Computed values

* monoclinic Mg3MnO4 in C2/m: DFT (PBE) largest local magnetic moment (spin contribution) 4.369 Bohr magnetons
* orthorhombic TiTaGe2(010) surface in Amm2, 8.9 Å thick layer: DFT (PBE) E_vac − EF 3.78 eV
* M'-yttrium tantalate(010) surface, 11.1 Å thick layer: SevenNet-l3i5+D3(BJ) (machine-learned potential) E_surf 0.91 J/m²
* monoclinic SnGe3S2Se2 in Pm: rVV10 computed bandgap energy 0.97 eV